r²SCAN+rVV10 gives a surface Mo atom (bonded to 10 Mo, and to 2 C of the adsorbate; 0.1 Å above the adsorbate-free surface's top heavy atom; one of 3 alike) beside the adsorbed product of the step CoCp2 → Co(C5H5)* + C5H5* on Mo(110) (clean surface) (adsorption density 0.89 nm⁻²) (remark: the product may have lower forms) a Mo-Mo bond length (min) of 2.70 Å, a largest bonded Mo–Mo distance of 3.24 Å, a shortest Mo–C bond length to the adsorbate of 2.38 Å and a length of the longest molybdenum–carbon bond to the adsorbed species of 2.55 Å.